Calculated properties

PBEsol gives an individual Sn atom on the (100) surface of Mo a shortest adatom–Mo bond length at the saddle point of the hop with the lowest activation energy of 2.64 Å, an adatom z coordinate at the saddle point of the easiest hop, with the clean surface's topmost atom at z = 0 of 1.41 Å, a q_Bader at the saddle point of the easiest hop of -0.16 e and an abs(ms) of the adatom from Hirshfeld partitioning, saddle point of the lowest-barrier hop of 0.00 μB.